Computed values

compound & case & functional & remark & log10 of net reaction events per site per second at 250 °C, disregarding competing reactions & log10 of net reaction events per site per second at 400 °C, disregarding competing reactions & log10 of net reaction events per site per second at 550 °C, disregarding competing reactions \\
\hline
monoclinic ZrO2(-111), hydroxylated (4.5 bridging OH per nm²) & reaction O-[C4H12NSi]* + MoO2Cl2 → O-MoOCl2(O[C4H12NSi])* at a full inhibitor layer of bis(dimethylamino)dimethylsilane (bound by SiMe2(NMe2)2 + H* → SiC4H12N* + C2H7N; 2.3 per nm²), 1.33 nm² cell, gas at 10 Pa & transition-state theory on optB88-vdW//r2SCAN+rVV10 & not checked against measurements; from a constrained structure, not a true saddle; the product can fall back, so it assumes a further step that takes 1 s; the reference layer relaxed to a lower form; the top may be a constrained point on the way into the layer; with estimated vibrations & -17.1 & -16.3 & -16.0 \\